InGaZnO4 quenched into the amorphous state at 3 K ps⁻¹, O atom (bonded to 1 In, 1 Ga and 1 Zn; 3.80 Å from the defect) at an O vacancy holding two H (charge 0; as two H on metals; the missing O was bonded to 2 In and 1 Zn; nearest metals In at 2.0 Å, In at 2.1 Å, Zn at 2.2 Å, Ga at 2.9 Å and Zn at 3.3 Å)
functional: LAK on r2SCAN geometries
remark: such values missed their lab check; a learned potential made the glass
quadrupole coupling C_Q of ¹⁷O: 4.19 MHz